Calculated properties

Calculations on fluorite-type CoSi2 (space group Fm-3m, #225) with GGA-PBE yield a density of states within about 0.2 eV of the Fermi level of 0.334 states/eV per atom and a mean Fermi velocity of 7.658 10⁵ m/s.
Calculations on IrPd2NiGe2(100) surface (space group P4/nmm, #129) (3.7 Å thick layer) with GGA-PBEsol yield a density of states within about 0.2 eV of the Fermi level of 0.721 states/eV per atom.